r²SCAN+rVV10 run on otherwise H-covered diamond(110), reaction B(CH3)3(g) → B(CH3)2* + CH3* (dissociative adsorption) at two bonded surface atoms (bare C and bare C), 1.07 nm² cell finished: bond distance of the new B-C bond in the product state = 1.70 Å, new C-C bond length in the product = 1.58 Å